Calculated properties

At the transition-state theory on r2SCAN+rVV10 level, the reaction [C6H5N]H* + AlH3(NMe3) → [C6H5N]AlH2(NMe3)* + H2 (AlH3(NMe3) = trihydrido(trimethylamine)aluminium) at a full inhibitor layer of aniline (bound by aniline → C6H6N* + ½ H2; 4.5 per nm²) on bare TiN(100) (1.78 nm² cell, gas at 10 Pa) (remark: not checked against measurements; with estimated vibrations) shows a common logarithm of the rate coefficient for the reverse process (per second) at 250 °C of 4.4 and a log10 γ (γ = reaction probability per collision) at 250 °C of -21.3. According to transition-state theory on r2SCAN+rVV10, the reaction Ru(acac)2(CO)2 → Ru(acac)(CO)2* + acac* (Ru(acac)2(CO)2 = bis(acetylacetonato)dicarbonylruthenium) on clean (111) facet of Cu (supercell area 1.48 nm², p_gas = 10 Pa) (remark: this method missed its lab check on sticking probabilities; a higher saddle may lie on the way) has a common logarithm of the rate coefficient for the reverse process (per second) at 250 °C of 8.3. At the transition-state theory on r2SCAN+rVV10 level, the reaction C5H14NSi* → CH2* + C4H12NSi* at a full inhibitor layer of (dimethylamino)trimethylsilane (bound by SiMe3(NMe2) → SiC5H14N* + ½ H2; 2.2 per nm²) on clean (10-10) facet of Ru (0.92 nm² surface unit cell) (remark: this method missed its lab check on layers' densities and losses; r2SCAN+rVV10's magnetism here may be an artefact; the products may lie far above their lowest places; with estimated vibrations) shows a common logarithm of the rate coefficient for the reverse process (per second) at 250 °C of 7.6. At the transition-state theory on r2SCAN+rVV10 level, the reaction [C2H6N]* + MoO2Br2 → Br* + [C2H6N]MoO2Br* at a full inhibitor layer of bis(dimethylamino)dimethylsilane (bound by SiMe2(NMe2)2 → SiC4H12N* + C2H6N*; 1.3 per nm²) on clean (110) facet of W (supercell area 1.48 nm², p_gas = 10 Pa) (remark: not checked against measurements; with estimated vibrations) shows a common logarithm of the rate coefficient for the reverse process (per second) at 400 °C of 6.6 and a log10 γ (γ = reaction probability per collision) at 400 °C of 0.0.